In3PSb2 in Imm2, (010) surface, 6.7 Å film; HSE03; E_vac − E_CBM: 4.4 eV
ZnMg3O4 in C2/m, (010) surface, 4.5 Å thick film; HSE; E_vac − E_CBM: 3.1 eV
AlGa2As3 in Imm2, (010) surface, 18.3 Å thick film; BLYP+D3(BJ); E_vac − E_CBM: 3.7 eV
rhombohedral GeTe, (11-20) surface, 16.9 Å thick film; HSE06@PBE; E_vac − E_CBM: 3.9 eV [experiment: GeTe (R3m): electron affinity 4.2 eV (2e+20 carriers per cm³, from Al-Al2O3-GeTe junction, tunnelling)]
InAlGaP3 in P3m1, (11-20) surface, 7.9 Å thick film; HSE; E_vac − E_CBM: 3.9 eV
Cd3SSeTe in Imm2, (010) surface, 8.8 Å film; PBE+D3; E_vac − E_CBM: 4.1 eV
Sn2MgO3 in P2_1/m, (010) surface, 4.0 Å thick film; PBE0@PBE; E_vac − E_CBM: 1.8 eV
Bi2SbGaTe6 in Cm, two-dimensional structure, 1 ML; r2SCAN+rVV10 (remark: doubtful); E_vac − E_CBM: 4.8 eV
brucite MgH2O2 in P-3m1, two-dimensional structure, 2 layers thick; DFT-LDA; E_vac − E_CBM: 1.2 eV
GeCrTe3, chromium-site vanadium in a sheet, 25% V substitution; HSE; E_vac − E_CBM: 4.3 eV
Ga2AsSb in R3m, (11-20) surface, 6.3 Å thick film; r²SCAN; E_vac − E_CBM: 4.7 eV
MgGeBr6 in R3, sheet, 1 layer; PBE+D3(BJ); E_vac − E_CBM: 5.5 eV
GeSi5 in P3m1, (11-20) surface, H-capped slab of thickness 7.8 Å; WC; E_vac − E_CBM: 3.5 eV
MgZn2O3 in P3m1, (11-20) surface, 9.8 Å film; PBE+D3(BJ); E_vac − E_CBM: 4.0 eV
AlAs, (110) surface, 10.1 Å thick film; r²SCAN; E_vac − E_CBM: 4.5 eV [experiment: AlAs (F-43m): electron affinity 3.5 eV (300 K)]
monoclinic HfO2 in P21/c, (010) surface, 10.4 Å film; HSE (remark: doubtful: the cell's symmetry or starting geometry may have kept it from a lower structure); E_vac − E_CBM: 1.7 eV [experiment: HfO2 (phase not stated): electron affinity 2.5 eV]
SnSiC2 in R3m, (11-20) surface, 5.0 Å thick film; GGA-PBE; E_vac − E_CBM: 4.6 eV
Zn3SSe2 in P3m1, (11-20) surface, 4.0 Å thick film; GGA-PBE; E_vac − E_CBM: 3.4 eV
Si5C in I-4m2, (100) surface, H-capped slab of thickness 3.6 Å; GGA-PBEsol; E_vac − E_CBM: 3.5 eV
AlN, (10-10) surface, 5.4 Å thick film; DFT-LDA; E_vac − E_CBM: 3.4 eV [experiment: AlN (wurtzite, P63mc): electron affinity 1.9 eV (298 K)]
CaMgS2 in R-3m, (10-10) surface, 4.5 Å film; PBE+D3; E_vac − E_CBM: 2.8 eV
Al3AsSb2 in Imm2, (010) surface, 6.4 Å thick film; PBE+D3; E_vac − E_CBM: 4.9 eV
BAs in Fmm2, two-dimensional structure, 4 layers thick; HSE; E_vac − E_CBM: 4.2 eV
phenacite-type Ge3N4, (0001) surface, 7.8 Å thick film; PBEsol+D3(BJ); E_vac − E_CBM: 5.2 eV
Ge3STe2 in Cm, (010) surface, 4.0 Å film; GGA-PBEsol; E_vac − E_CBM: 4.0 eV
PtS2 in P-3m1, two-dimensional structure, 3 layers thick; DFT-LDA; E_vac − E_CBM: 5.1 eV
BaAl2Te4 in I422, (100) surface, 16.9 Å film; rev-vdW-DF2; E_vac − E_CBM: 3.8 eV
PbSeO3 in P2_1/m, two-dimensional structure, 2 layers thick; PBE+rVV10L; E_vac − E_CBM: 2.8 eV
2H-SiC in P6_3mc, (10-10) surface, H-capped slab of thickness 13.4 Å; r2SCAN+rVV10; E_vac − E_CBM: 2.2 eV
chalcopyrite InCuSe2, (110) surface, 10.2 Å thick film; HSE03; E_vac − E_CBM: 4.3 eV [experiment: InCuSe2 (chalcopyrite, I-42d): electron affinity 4.7 eV]
W2S3Se in P2/m, two-dimensional structure, 4 layers thick; PBE0@PBE; E_vac − E_CBM: 3.2 eV
Al2SrSi2 in P-3m1, (11-20) surface, 8.4 Å thick film; GGA-PBE; E_vac − E_CBM: 2.9 eV